the gas-phase dissociative electron attachment e⁻ + BF3(NHMe2) → BF2(NHMe2) + F⁻ | PBE0-D3(BJ)//ωB97X-D3(BJ) (remark: not checked against measurements) | thermochemical threshold energy at 0 K 3.92 eV
gas-phase dissociative electron attachment e⁻ + ZnEt(iBu) → Zn(iBu)⁻ + C2H5 | B2GP-PLYP-D3(BJ)//ωB97X-D3(BJ) (remark: not checked against measurements) | thermochemical threshold energy at 0 K 2.04 eV
gas-phase dissociative electron attachment e⁻ + TeMeCl → TeCl + CH3⁻ | B2GP-PLYP-D3(BJ)//ωB97X-D3(BJ) (remark: not checked against measurements) | thermochemical threshold energy at 0 K 2.22 eV
gas-phase dissociative ionization e⁻ + In(NMe2) → In⁺ + NMe2 + 2 e⁻ | r2SCAN-D4//ωB97X-D3(BJ) (remark: not checked against measurements) | thermochemical threshold energy at 0 K 8.24 eV
gas-phase dissociative ionization e⁻ + NiF(dmamp) → NiF⁺ + dmamp + 2 e⁻, dmamp: 1-dimethylamino-2-methyl-2-propoxo | r2SCAN-D4//ωB97X-D3(BJ) (remark: not checked against measurements) | thermochemical threshold energy at 0 K 13.83 eV
electron-impact ion-pair formation from gas-phase CHBrI$_2$ giving CHI$_2$⁺ and Br⁻ | B2GP-PLYP-D3(BJ)//ωB97X-D3(BJ) (remark: not checked against measurements) | thermochemical threshold energy at 0 K 6.93 eV
electron-impact cracking of WHF$_3$ gas to WHF$_2$⁺ + F + 2e⁻ | PBE0-D3(BJ)//ωB97X-D3(BJ) (remark: not checked against measurements) | thermochemical threshold energy at 0 K 13.68 eV
gas-phase dissociative ionization e⁻ + AuMe(N2) → Au(N2) + CH3⁺ + 2 e⁻ | PBE0-D3(BJ)//ωB97X-D3(BJ) (remark: not checked against measurements; a ligand is only loosely held, with no true bond) | thermochemical threshold energy at 0 K 13.19 eV
Cl⁺ fragment ion production via e⁻ + MoCl$_5$ → MoCl$_4$ + Cl⁺ + 2e⁻ in the gas phase | ωB97M-V//ωB97X-D3(BJ) (remark: not checked against measurements) | thermochemical threshold energy at 0 K 14.67 eV
the gas-phase dissociative electron attachment e⁻ + SOCl → SCl⁻ + O | PBE0-D3(BJ)//ωB97X-D3(BJ) (remark: not checked against measurements) | thermochemical threshold energy at 0 K 2.44 eV
gas-phase dissociative electron attachment e⁻ + BMeF → BMe + F⁻ | PBE0-D3(BJ)//ωB97X-D3(BJ) (remark: not checked against measurements) | thermochemical threshold energy at 0 K 2.93 eV
the gas-phase ion-pair formation e⁻ + ZrMeCl3 → ZrMeCl2⁺ + Cl⁻ + e⁻ | PBE0-D3(BJ)//ωB97X-D3(BJ) (remark: not checked against measurements) | thermochemical threshold energy at 0 K 8.81 eV
gas-phase dissociative ionization e⁻ + Zr(SiMe3)Cl3 → Zr(SiMe3)Cl2 + Cl⁺ + 2 e⁻ | B2GP-PLYP-D3(BJ)//ωB97X-D3(BJ) (remark: not checked against measurements) | thermochemical threshold energy at 0 K 18.22 eV
the gas-phase dissociative ionization e⁻ + SnI2 → SnI + I⁺ + 2 e⁻ | PBE0-D3(BJ)//ωB97X-D3(BJ) (remark: not checked against measurements) | thermochemical threshold energy at 0 K 13.05 eV
H⁻ production by DEA to gas-phase CF$_3$CF$_2$CH$_3$ with CF$_3$CF$_2$CH$_2$ as the neutral fragment, parent molecule: 1,1,1,2,2-pentafluoropropane | r2SCAN-D4//ωB97X-D3(BJ) (remark: not checked against measurements) | thermochemical threshold energy at 0 K 3.57 eV
gas-phase DEA channel Ni(CO)$_3$(PH$_3$) + e⁻ → Ni(CO)$_3$⁻ + PH$_3$ | ωB97M-V//ωB97X-D3(BJ) (remark: not checked against measurements; the double hybrid and the other functionals disagree) | thermochemical threshold energy at 0 K -0.03 eV
H⁺ fragment ion production via e⁻ + HfH$_2$Cl$_2$ → HfHCl$_2$ + H⁺ + 2e⁻ in the gas phase | ωB97M-V//ωB97X-D3(BJ) (remark: not checked against measurements) | thermochemical threshold energy at 0 K 16.78 eV
electron-impact ion-pair formation from gas-phase WSCl$_2$ giving WSCl⁺ and Cl⁻ | r2SCAN-D4//ωB97X-D3(BJ) (remark: not checked against measurements; a ground state's spin is unsure) | thermochemical threshold energy at 0 K 9.27 eV
gas-phase dissociative ionization e⁻ + ScCl3(NHMe2) → ScCl2(NHMe2)⁺ + Cl + 2 e⁻ | ωB97M-V//ωB97X-D3(BJ) (remark: not checked against measurements) | thermochemical threshold energy at 0 K 11.34 eV
gas-phase ion-pair formation e⁻ + CuCp(py) → CuCp⁻ + pyridine⁺ + e⁻, py: pyridine | ωB97M-V//ωB97X-D3(BJ) (remark: not checked against measurements; a structure keeps a stray imaginary mode) | thermochemical threshold energy at 0 K 9.92 eV
O⁻ production by DEA to gas-phase Mo(O)HCl with MoHCl as the neutral fragment | r2SCAN-D4//ωB97X-D3(BJ) (remark: not checked against measurements) | thermochemical threshold energy at 0 K 5.23 eV
gas-phase dissociative electron attachment e⁻ + Ga(MeCp)Me2 → GaMe2⁻ + MeCp | PBE0-D3(BJ)//ωB97X-D3(BJ) (remark: not checked against measurements) | thermochemical threshold energy at 0 K 1.95 eV
the gas-phase dissociative ionization e⁻ + SiFBr → SiF⁺ + Br + 2 e⁻ | PBE0-D3(BJ)//ωB97X-D3(BJ) (remark: not checked against measurements) | thermochemical threshold energy at 0 K 11.44 eV
gas-phase dissociative ionization e⁻ + Et2O → CH3CH2OCH2CH2 + H⁺ + 2 e⁻, parent molecule: diethyl ether | ωB97M-V//ωB97X-D3(BJ) | thermochemical threshold energy at 0 K 17.77 eV
gas-phase dissociative electron attachment e⁻ + MoCp2H → MoCpH + Cp⁻ | B2GP-PLYP-D3(BJ)//ωB97X-D3(BJ) (remark: not checked against measurements; a ground state's spin is unsure) | thermochemical threshold energy at 0 K 3.40 eV
gas-phase dissociative electron attachment e⁻ + CH2tBu → CH3C(CH)(CH3)2 + H⁻, parent molecule: neopentyl radical | ωB97M-V//ωB97X-D3(BJ) (remark: not checked against measurements; a ground state's spin is unsure) | thermochemical threshold energy at 0 K 3.86 eV
gas-phase ion-pair formation e⁻ + SiMe(CF3) → SiMe⁺ + CF3⁻ + e⁻ | ωB97M-V//ωB97X-D3(BJ) (remark: not checked against measurements) | thermochemical threshold energy at 0 K 8.21 eV
the gas-phase dissociative electron attachment e⁻ + Pb(OH)3 → Pb(OH)2 + OH⁻ | r2SCAN-D4//ωB97X-D3(BJ) (remark: not checked against measurements) | thermochemical threshold energy at 0 K -0.53 eV
Cl⁺ fragment ion production via e⁻ + LaCl$_2$ → LaCl + Cl⁺ + 2e⁻ in the gas phase | PBE0-D3(BJ)//ωB97X-D3(BJ) (remark: not checked against measurements; a ground state's spin is unsure) | thermochemical threshold energy at 0 K 18.17 eV
gas-phase dissociative ionization e⁻ + IrCp(CO)(PH3) → IrCp(PH3)⁺ + CO + 2 e⁻ | B2GP-PLYP-D3(BJ)//ωB97X-D3(BJ) (remark: not checked against measurements) | thermochemical threshold energy at 0 K 9.50 eV
gas-phase ion-pair formation e⁻ + NHSiMe3 → (CH3)2SiNH⁺ + CH3⁻ + e⁻, parent molecule: trimethylsilylaminyl radical | B2GP-PLYP-D3(BJ)//ωB97X-D3(BJ) (remark: not checked against measurements) | thermochemical threshold energy at 0 K 10.02 eV
O⁻ production by DEA to gas-phase GaOBr with GaBr as the neutral fragment | PBE0-D3(BJ)//ωB97X-D3(BJ) (remark: not checked against measurements) | thermochemical threshold energy at 0 K 1.61 eV